Simulation summary

PbCd$_{3}$Se$_{2}$S$_{2}$ (space group P1, No. 1), P1 configuration, 68% heteroatomic pairs by rev-vdW-DF2 (remark: doubtful: it includes the strain energy of another functional's geometry) => energy relative to the Cm order with 64% unlike pairs 3.143 meV/atom